Calculated properties

r2SCAN with semicore states run on Ga2O3 (amorphous), O atom (bonded to 3 Ga at 1.86 to 1.93 Å) (the 2nd highest in coupling of 3 such), defect-free, quenched sample 5 (remark: such values missed their lab check; a learned potential made the glass) finished: C_Q (e²qQ/h) of ¹⁷O = 5.45 MHz
r2SCAN+rVV10 run on W_Hf defect near the amorphous HfO2/1L WS2 interface, 2.2 Å into the amorphous HfO2 from interface 1, at a site bonded to 7 O (remark: one site in one model; one charge is only metastable; the defect moves or rebonds away from this site; not converged with the cell's size; its depth differs with its charge; the same calculation in HSE06 missed its lab check) finished: (+1/0) charge transition level above the VBM of monolayer WS2 = 1.93 eV, (+1/-1) charge transition level above the VBM of monolayer WS2 = 1.81 eV
HSE06 ΔSCF on r2SCAN+rVV10 geometries run on clean anatase TiO2(101) surface, O atom (bonded to C, and to Ti of the surface) of intact adsorbed acetone, coverage 0.86 per nm² (remark: not checked against measurements) finished: core-level O 1s binding-energy shift (relative to O bonded to C in gaseous acetone) = 0.54 eV
r2SCAN meta-GGA run on near-interface V_Ga at Al2O3/Ga-terminated GaAs(001), 0.8 Å into the GaAs from interface 1, the upper cation-terminated (001) face of GaAs against Al2O3, at a site bonded to 2 As + 2 O (remark: one site in one model; shallow levels aren't counted; includes a wider rearrangement of the stack) finished: charge state with minimum formation energy at the GaAs VBM = 1 e, stable charge state for the Fermi level at the GaAs conduction band minimum = -1 e
HSE06 on r2SCAN geometries run on amorphous 1:3:6 indium-gallium-zinc oxide, O atom (bonded to 2 Ga and 1 Zn; 3.15 Å from the defect) at an O vacancy holding one H (charge -1; as H on metal; the missing O was bonded to 4 Zn; nearest metals Zn at 1.6 Å, Zn at 1.8 Å, Zn at 1.8 Å, Zn at 2.3 Å and Zn at 3.1 Å) (remark: such values missed their lab check; a learned potential made the glass; metals trap two of the electrons, and in HSE06 such forms are almost never as stable as charge +1) finished: C_Q (e²qQ/h) of ¹⁷O = 6.17 MHz
PBEsol on HSE06 geometries run on MgO (magnesium oxide), Li_Mg–N_O, charge +1, spin 1/2, about C1 symmetry, nucleus: Mg with 5 O at 2.04 to 2.12 Å and 1 N at 2.32 Å, 2.32 Å from the atom with the most spin, mean of 2 alike (remark: this charge is never the stable one) finished: ²⁵Mg NQCC = 5.43 MHz, integrated spin magnetization in the atom's Voronoi volume = 0.025 electrons
HSE06 hybrid DFT run on corundum (alumina), Ag_i, charge +2, spin 1/2, about Ci symmetry, nucleus: O with 4 Al at 1.84 to 1.98 Å, 4.63 Å from the atom with the most spin, mean of 2 alike finished: ¹⁷O HFC principal value A_ii (lowest in magnitude) = -0.92 MHz, oxygen-17 hyperfine interaction tensor eigenvalue with the middle absolute value = -0.95 MHz, ¹⁷O principal hyperfine coupling constant (largest in magnitude) = -4.06 MHz, core correction A_1c to the ¹⁷O Fermi-contact hyperfine coupling = 0.74 MHz
r2SCAN+rVV10 run on NaCl-type Zn0.67Mg0.33O with Ca substituting 4.17% of the cations, stress-free, one quasi-random Zn30Mg16Ca2O48 cell (remark: not checked against measurements) finished: unit-cell dimension a = 4.259 Å
binary-encounter-Bethe (BEB) theory on G0W0 levels//ωB97X-D3(BJ) run on gaseous TaCl5(AsH3), name: (arsine)pentachlorotantalum (remark: not checked against measurements) finished: total electron impact ionisation cross-section at 100 eV = 25.7 Å², total electron impact ionisation cross-section at 200 eV = 19.6 Å², total electron impact ionisation cross-section at 500 eV = 11.1 Å², total electron impact ionisation cross-section at 1000 eV = 6.65 Å²
r2SCAN meta-GGA run on H interstitial in amorphous In-Al-Zn-O (In:Al:Zn = 3:1:2), mean over samples, Fermi level at the conduction band minimum, against ½H2 (remark: a learned potential made the glass; the activation energy is too high, to judge by measurements on In-Ga-Zn oxides) finished: formation energy of the most stable site plus percolation barrier for migration, charge +1 = 0.08 eV
rev-vdW-DF2 run on bilayer of PtSSe (Se-Pt-S from the bottom) on H-MoTe2 midway between AbA BaC and AbA CbA stacking, sites lettered from the bottom, anions in capitals, strained to a common lattice (remark: not checked against measurements) finished: change in electrostatic potential from the bottom vacuum to the top vacuum = -854.8 mV
PBEsol on r2SCAN geometries run on amorphous HfO2 with 2 F substituted for each O at 7.5 per nm², from the bare surface, recoil ejection of HfF from the surface, kick along the outward normal to the group HfF as a whole, which has 6 Hf-F bonds to the surface and whose Hf lies 1.82 Å below the highest atom, 1.19 nm² cell at 0 K (remark: not checked against measurements; a learned potential made the glass) finished: neutral HfF removal energy at frozen geometry = 21.75 eV
rev-vdW-DF2 run on the reaction Ni(CO)2* → Ni(CO)* + CO* on Si-terminated NiSi2(111) precovered with 15.6 Ni per nm², 1.15 nm² cell finished: stretched Ni-C bond length in the TS geometry (bond breaking) = 3.65 Å, imaginary frequency of the transition state (magnitude, rigid slab) = 32 1/cm, q_ads(TS), net Bader charge = -0.41 e, ZPE difference between transition state and initial state = 0.00 eV
BEEF-vdW on rev-vdW-DF2 geometries run on bare rutile SnO2(110), ordered monolayer of the thiol C12H10S (R-SH → RS* + H*, R = biphenyl-4-yl, H* on a surface anion), 3.11 molecules per nm², 2 per cell (remark: this kind of calculation missed its lab check; sensitive to the slab's thickness; such changes were mostly too negative) finished: surface-dipole contribution to the work function change on coating (vacuum-level step, no band bending) = -1.22 eV
r2SCAN with a full core hole run on amorphous In-Zn oxide (In:Zn = 1:2), O atom (neighbours Zn at 1.99 Å (which has 4 O), Zn at 2.09 Å (4 O), In at 2.10 Å (5 O), In at 2.25 Å (6 O); 1.68 Å from the defect) at an O vacancy (charge +2; the missing O was bonded to 2 In and 2 Zn; nearest metals Zn at 1.9 Å, In at 1.9 Å, Zn at 2.0 Å, In at 2.5 Å and Zn at 3.0 Å), 1 eV broadening, energy scale calibrated to ZnO's measured peak (remark: such values missed their lab check; a learned potential made the glass) finished: E_peak (O K-edge XAS, peak 5 of 5) = 546.4 eV
r2SCAN meta-GGA run on Sn interstitial in a-ZrO2, charge +2, mean over cells' lowest sites (remark: this method missed its lab check; a learned potential made the glass) finished: nearest-neighbour distance from Sn = 2.07 Å
r2SCAN+rVV10 run on MeOH adsorbed on GaN(0001), with three F for every four top Ga atoms, coverage 0.95 per nm², intact (remark: the slab has an unscreened polarization field; a bond of the surface opens) finished: E_def(surface) = 0.74 eV, deformation energy of the adsorbate = 0.11 eV, interaction energy of the strained adsorbate and surface in the distortion/interaction analysis = -2.83 eV, nonlocal dispersion component of E_ads = -0.18 eV, change in zero-point energy upon adsorption = 0.09 eV, highest adsorbate harmonic frequency = 3202 1/cm
TASK run on O-deficient site (V_O) with added S close to the a-HfO2/a-In3GaZn2O8 interface, 0.5 Å into the amorphous In3GaZn2O8 from interface 1 (remark: one site in one model; a metastable level in HSE06; the glass itself may hold the carrier; includes a wider rearrangement of the stack; the same calculation in HSE06 missed its lab check) finished: thermodynamic charge-state transition energy (+6/+4) measured from the valence band top of amorphous In3GaZn2O8 = 1.19 eV
CCSD(T)//ωB97X-D3(BJ) run on gaseous HfCl4(NCMe), name: (acetonitrile)tetrachlorohafnium (remark: not checked against measurements; the ion may have a lower form) finished: electron affinity (adiabatic, anion rearranged) = 1.25 eV
G0W0@ωB97X-D3(BJ)//ωB97X-D3(BJ) run on gaseous BiH3, name: bismuth trihydride finished: electron binding energy of occupied level 1, numbered downward from the highest with degenerate levels taken together = 10.0 eV
PBEsol on r2SCAN geometries run on Mo3Si (Pm-3n), interstitial Cr (remark: not checked against measurements) finished: dissolution energy of Cr, referenced to bulk Cr = 5.83 eV
HSE06 ΔSCF run on SiO2 on the Si3N4 substrate, N atom (bonded to 3 Si at 1.73 to 1.79 Å; 2.5 Å from the defect's centre; 3.2 Å into the amorphous Si3N4 from the interface) at interstitial O (charge -2; 2.6 Å into the amorphous Si3N4 from the interface) in a stack (remark: atoms' shifts narrowly missed their lab check; one small model of the interface) finished: ΔBE(N 1s) vs. the interior mean of defect-free amorphous Si3N4 = -1.68 eV
BEEF-vdW on rescaled rev-vdW-DF2 geometries run on inward migration of O at the ScSi(010) surface with Sc termination, axes c < a < b, the most weakly bound atom of an adsorbed layer of 10.3 O atoms/nm² (6 per cell), with the others left on the surface, from its most stable site on the surface to that up to 2.15 Å deep (remark: not checked against measurements; metastable, as a structure with a displaced host atom lies lower; a lower minimum on the outer side makes the barrier from there higher; the saddle leads to a state with another adatom moved; not the effective barrier, as the route passes a lower minimum that would trap the atom) finished: E_TS − E_IS without zero-point energy = 0.79 eV
ωB97M-V//ωB97X-D3(BJ) run on gas-phase electron-impact process NbF5·py + e⁻ → NbF5 + py⁺ + 2 e⁻, py: pyridine (remark: not checked against measurements) finished: thermochemical threshold at 0 K = 10.44 eV
rev-vdW-DF2 run on the reaction Si2Cl6* → SiCl2SiCl3* + Cl* on Ni/Si-terminated NiSi(010) (axes b < a < c) (remark: this method missed its lab check; DFT didn't follow the whole path) finished: E_a from the adsorbed reactant = 0.27 eV, apparent activation barrier, referenced to the gas-phase reactant = -0.27 eV
PW6B95-D3(BJ)//ωB97X-D3(BJ) run on reactant complex of the gas-phase abstraction Rh(Me-amd)(CO)2 + Cl → Rh(CH3NC(CH2)NCH3)(CO)2 + HCl, doublet; Me-amd: N,N'-dimethylacetamidinate (remark: not checked against measurements) finished: enthalpy minus the summed enthalpies of the isolated reactants, all at 298 K = -177.0 kJ/mol
r2SCAN ΔSCF on r2SCAN+rVV10 geometries run on bare Cu(111), surface Cu atom (bonded to 9 Cu, and to Al of the adsorbate; level with the adsorbate-free surface's top heavy atom; one of 3 alike) beside the adsorbed product of the step AlMe2* → AlMe* + Me* (earlier: AlMe3 monomer dissociates at its bond to Me), coverage 1.14 per nm² (remark: its lab check passed, but had no case like this; the product may have lower forms) finished: Cu 2p3/2 binding energy (referenced to the Fermi level, calibrated to one measured line) = 932.93 eV, Cu 2p3/2 BE shift from the substrate signal = 0.13 eV, initial-state part of BE(Cu 2p3/2) − BE(substrate Cu 2p3/2) = 0.18 eV, final-state (screening) contribution to the Cu 2p3/2 binding energy shift from the substrate line = -0.05 eV
r2SCAN + transition-state theory run on interstitial H in amorphous InGaZnO4 (cooling rate of 3 × 10¹² K/s), 168-atom sample no. 3 (remark: a learned potential made the glass; not checked against measurements) finished: isotope ratio of diffusion coefficients D_H/D_D at T = 100 °C = 3.0, isotope ratio of diffusion coefficients D_H/D_D at T = 200 °C = 2.2, isotope ratio of diffusion coefficients D_H/D_D at T = 300 °C = 1.9, isotope ratio of diffusion coefficients D_H/D_D at T = 400 °C = 1.7
r2SCAN meta-GGA run on SiO2 on strained Si0.5Ge0.5(001), lattice-matched in-plane to Si, Si dangling bond (backed by two Si and one Ge, a centre of the Pb family) near the interface, 0.9 Å into the Si0.5Ge0.5 from interface 1, total charge -1, reaction: Si-H + H in a bond of the channel → bare Si + H2 (remark: one path at one site in one model; the bonds that change differ from those named; the same calculation in HSE06 missed its lab check) finished: forward barrier height = 0.81 eV
TASK run on C substituting for O near the a-HfO2/a-In2O3 interface, 2.3 Å into the amorphous In2O3 from interface 1 (remark: one site in one model; shallow levels aren't counted; includes a wider rearrangement of the stack; a lower state of another sort isn't counted) finished: stable charge state at the VBM of amorphous In2O3 = 6 e, equilibrium charge state at E_F = E_C in a-In2O3 = 4 e
r2SCAN+rVV10//rev-vdW-DF2 run on reaction AlCpI2* → AlI2* + (Cp)* on Al-terminated D023-ZrAl3(110) (remark: this method puts whole depositions too far uphill) finished: reaction energy with each species adsorbed separately = -0.12 eV
DD-PBE0 on HSE06 geometries run on HfZrO4 (HZO) (Pc, no. 7), La_Zr–V_O, polar orthorhombic phase, Hf and Zr in alternate (001) planes, charge 0, spin 1/2, on the O site with 1 Hf and 2 Zr at a mean 2.11 Å, about C1 symmetry, nucleus: Zr with 6 O at 2.02 to 2.24 Å, 3.58 Å from the atom with the most spin (remark: the isotropic part lacks core polarization) finished: axial hyperfine parameter b of ⁹¹Zr (defined by A∥ = a + 2b) = -11.5 MHz